| Crystal | System | Theory | Remark | Electric quadrupole coupling constant C_Q of the O-17 nucleus [MHz] |
|---|---|---|---|---|
| amorphous InGaZnO4 | O atom (bonded to 2 Ga and 1 Zn; 3.49 Å from the defect) at an O vacancy holding one H (charge +1; as H on metal; the missing O was bonded to 1 In and 3 Zn; nearest metals Zn at 1.8 Å, Zn at 2.0 Å, In at 2.2 Å, Zn at 2.6 Å and Ga at 3.3 Å) | LAK on r2SCAN geometries | such values missed their lab check; a learned potential made the glass | 4.54 |